Calculated properties

When SrAuBi (space group No. 194) (+1% isotropic strain within the (10-10) plane) is calculated with GGA-PBEsol, the theoretical band gap is 0.0 eV.